| Crystal | Space group | Theory | Remark | Result |
|---|---|---|---|---|
| NiSn2F6 | P-3 | BEEF-vdW | doubtful | hole effective mass (harmonic mean over directions) 4.209 m0 |
| Hf3S4Te2 | C2/m | r²SCAN+D3(BJ) | - | cell volume per atom 26.4 Å³ per atom |